Calculated properties

MACE-MPA-0 (machine-learned potential) gives Pb3Sn2SeTe4 (Imm2) (remark: without LO-TO splitting) a highest phonon wavenumber at q = 0 (without LO–TO splitting) of 135 1/cm.
HSE06 predicts that La2Zn3Al6(10-10) (P-62m) (film thickness 20.1 Å) has an electronic density of states near the Fermi level (within about 0.2 eV) of 0.343 states/eV per atom.
r2SCAN gives neutral Sn on the Ti site (11-fold site) in Ti6GaSn2 (P31m) (27-atom supercell) an average outward displacement of the defect's nearest neighbors of 0.038 Å and a largest displacement magnitude among host-lattice atoms of 0.223 Å.
HSE06 gives Ca2Ni4AlGa3 (C222) a calculated energy band gap of 0.00 eV.
PET-MAD-S 1.6 (machine-learned potential) predicts that TaNb10 (C2/m) has a bulk modulus B0 of 109 GPa.
HSE06 gives V4InAlC2(11-20) (P-6m2) (film thickness 5.9 Å) (remark: doubtful: it includes the strain energy of another functional's geometry) a surface energy of 2.58 J/m^2.
DD-PBE0 gives a Zr atom occupying a Ti lattice site (site 2 of 2) in β-bismuth tetratitanate (site fraction 1/8) a calculated maximum gap around the Fermi energy of 3.596 eV and a calculated ε(lowest unoccupied) − ε(highest occupied) of 3.596 eV. In the lab, undoped Bi2Ti4O11 (monoclinic, C2/c) shows an optical gap of 3.24 eV (powder, UV-Vis diffuse reflectance).
r2SCAN gives In5NP4 (R3m) a calculated energy band gap of 0.00 eV.
r2SCAN gives a neutral Ge-site vacancy in Sr3Al2SnGe (Imm2) (35-atom supercell) an electronic density of states near the Fermi level (within about 0.4 eV) of 0.356 states/eV per atom.
SCAN+rVV10 gives RbKC2(010) (Pnma) (film thickness 14.3 Å) (remark: doubtful: it includes the strain energy of another functional's geometry) a surface energy of 0.33 J/m^2.
HSE06 gives a Lu atom occupying a Hf lattice site in Mg2HfSnO6 (R3) (site fraction 1/4) (remark: doubtful: the cell isn't fully relaxed) a calculated maximum gap around the Fermi energy of 5.205 eV, a calculated ε(lowest unoccupied) − ε(highest occupied) of 0.000 eV, a total spin moment ms of the cell of 1 μB and a largest local spin magnetic moment μ_spin of 0.146 μB.
SevenNet-l3i5 (machine-learned potential) predicts that Co5Pd (P4/mmm) has a modulus of rigidity (Hill average) of 67.32 GPa, a Young's modulus (Voigt–Reuss–Hill average) of 176.9 GPa, an elastic stiffness coefficient c11 of 276.5 GPa, an elastic stiffness coefficient c12 of 33.28 GPa, an elastic stiffness coefficient c13 of 154.2 GPa and an elastic stiffness coefficient c33 of 223.8 GPa.